DFT results

Q: What does r²SCAN give for Ca₂CoGa₃ in P6₃/mmc?
A: The theoretical Eg is 0.00 eV.

Task: estimate the r2SCAN+rVV10 result for Rb₂Mg₃S₄ in Ibam.
Answer: formation enthalpy -1.60 eV per atom